compound  symmetry  system  theory  remark  result  experimental value
Hf-Ir compound Hf2Ir  P4/mmm  -  DFT (PBEsol)  -  intrinsic resistivity at 300 K 51.7 micro-ohm cm  -
YLu2F3Br6  C2/m  +0.5% uniaxial strain along [001]  r2SCAN+D3(BJ)  -  largest F–ligand distance in the first coordination shell 2.154 Å; average transverse strain -0.207 %  -
Cd2 Mg1 S2 Se1  I-4m2  -  r2SCAN meta-GGA  -  bulk modulus B 58 GPa  -
Cd2 Mg1 Se1 Te2  Imm2  -  PET-OMAD-S (machine-learned potential)  -  ΔH_f -0.61 eV/atom  -
Pd-In compound PdIn  Pm-3m  ε_biax = -1% in the (111) plane  DFT (PBEsol)  -  N(E) within ~0.2 eV of E_F 0.338 states/eV per atom; mean Fermi velocity ⟨v_F⟩ 10.22 10⁵ m/s; E_strained − E_unstrained 2.187 meV per atom; direction-averaged in-plane stress σ_ip (positive for tension) -2.329 GPa  -
Mo-Al compound MoAl2  Pmmn  in the TiAl2 lattice  r2SCAN meta-GGA  -  N(E) within ~0.2 eV of E_F 0.537 states/eV per atom; orientationally averaged unscreened plasma frequency 5.026 eV; direction-averaged ρλ 12.02 10⁻¹⁶ Ω m²  -
As1 C1 P1 V2  P2/m  -  DFT-LDA  -  atomic volume 11.8 A^3/atom  -
Ba4 Bi1 Br1 Te2  I4/mmm  -  r2SCAN+D4+SOC  -  ΔH_f -1.95 eV/atom  -
Be4 Se2 Te3 Zn1  I-4m2  -  r2SCAN meta-GGA  -  ΔH_f -0.61 eV/atom  -
Cr-Rh compound CrRh  Pmma  -  HSE06 hybrid DFT  -  N(E) within ~0.2 eV of E_F 0.832 states/eV per atom; mean Fermi velocity ⟨v_F⟩ 4.347 10⁵ m/s  -
zirconium titanium silicide (ZrTiSi2)  Pmc2_1  -  SevenNet-l3i5 (machine-learned potential)  -  bulk modulus B 143 GPa  -
magnesium zinc selenide (MgZn6Se7)  R3m  -  r2SCANh  -  calculated direct band gap 2.551 eV  -
La-Ag-Cu compound LaAgCu4  F-43m  -  vdW-DF3-opt1  -  N(E) within ~0.2 eV of E_F 0.506 states/eV per atom  -
PbCd3Se2Te2  Amm2  -  evGW0@r2SCAN  -  calculated bandgap 1.54 eV  -
RbTaF6  Fm-3m  -1% uniaxial strain along [001]  DFT (PBEsol)  without LO-TO splitting  highest Γ-point phonon frequency 682 cm⁻¹  -
C3 Si2 Ti1  P3m1  at 10 gigapascals  r2SCAN meta-GGA  without LO-TO splitting  highest Γ-point phonon frequency 937 cm⁻¹  -
gallium aluminum nitride (GaAlN2)  R-3m  under uniaxial strain of +2.4% in the [11-20] direction  r2SCAN meta-GGA  -  calculated bandgap 2.63 eV  -
VPd3  Pm-3m  +2.25% uniaxial strain along [111]  HISS  not the ground state; doubtful  E_strained − E_unstrained 13.14 meV per atom; uniaxial stress (tension positive) 3.157 GPa  -
ScPO4  Cmmm  -  DFT (PBEsol)  -  bulk modulus B 227 GPa  -
Mg2Zn3Se5  R3m  -  MACE-MPA-0 (machine-learned potential)  -  elastic stiffness c44 17.63 GPa; Poisson's ratio (Voigt–Reuss–Hill average) 0.318; polycrystalline longitudinal sound velocity 4.364 km s⁻¹; transverse sound velocity v_t of the polycrystalline aggregate 2.255 km s⁻¹; Debye temperature Θ_D from the average sound velocity 256.7 K  -
Ba1 Bi2 O2 Se3 Sr1  Cm  -  DFT (PBEsol)  doubtful  harmonic mean of the directional hole effective masses 0.488 mₑ  -
Ga3AlBP5  R3m  -1.5% uniaxial strain along [11-20]  r2SCAN meta-GGA  -  calculated direct band gap 0.985 eV  -
CuY3N2S2  P-4m2  -  mTASK  -  calculated direct band gap 2.037 eV  -
Ta-Zr-Cr-Ru compound TaZrCrRu  P4mm  -  DFT (PBEsol)  -  elastic stiffness c12 133.8 GPa; elastic stiffness c13 128.6 GPa; elastic stiffness c33 359.2 GPa; elastic stiffness c44 68.28 GPa; largest local magnetic moment (spin contribution) 0.574 Bohr magnetons; Poisson's ratio (Voigt–Reuss–Hill average) 0.317  -
Ba5Ca3Cd2  P1  -  DFT (PBEsol)  -  bulk modulus B 14 GPa  -
Sr2CaPd3Si6  C2/m  -  DFT (PBEsol)  -  N(E) within ~0.4 eV of E_F 0.306 states/eV per atom  -
Hf3 S2 Se3 Te1  P3m1  ε_biax = -1.6% in the (0001) plane  rVV10  -  softest optical mode frequency at q = 0 (negative if unstable) 17.64 cm⁻¹  -
SnSi4C  Imm2  at 4 GPa  DFT (PBEsol)  without LO-TO splitting  highest Γ-point phonon frequency 570 cm⁻¹  -
periclase (MgO)  -  [001], [110] shear strain component = +1.5%  B1WC  -  calculated bandgap 6.21 eV  unstrained MgO (Fm-3m): band gap = 7.7 eV (approximate)
Hf-In-Al compound Hf2InAl  I-4m2  -  MACE-MPA-0 (machine-learned potential)  -  shear modulus (VRH average) 45.58 GPa; VRH-averaged elastic modulus E 120.0 GPa; elastic stiffness c11 149.7 GPa; elastic stiffness c12 133.1 GPa; elastic stiffness c13 57.24 GPa; elastic stiffness c33 187.0 GPa  -
B2 N1 P1  Pmc2_1  biaxially strained by -3.6% in the (100) plane, cell otherwise fixed  HSE06 hybrid DFT  -  calculated bandgap 1.58 eV  -
Sc-Pt-Zn compound ScPt2Zn  I4/mmm  under uniaxial strain of -1.5% in the [100] direction  HSE06 hybrid DFT  -  softest optical mode frequency at q = 0 (negative if unstable) 102.0 cm⁻¹  -